We ran DFT (r2SCAN) on RuSi (Pm-3m) (in shear on (123) along [-1-11], other stresses relaxed) and found that its min. phonon freq. (10.5% shear strain, small-supercell q-points, excl. Γ acoustic modes, imaginary if < 0) is 2.67 THz and its min. phonon freq. (14% shear strain, small-supercell q-points, excl. Γ acoustic modes, imaginary if < 0) is 1.31 THz.